With r2SCAN meta-GGA, we obtain for CaFe₂N₃ in Cmc2₁ a largest atomic moment of 2.83 μB, a magnetisation of 0.00 T, a size of the spin polarisation at Fermi level of 0.0 % and a lead of parallel spins over the best other order of -329.2 meV per magnetic atom.
Calculations on TaBe₂ in Fd3̄m with r2SCAN meta-GGA yield a shear modulus of 133.8 GPa and a Young's modulus of 319 GPa.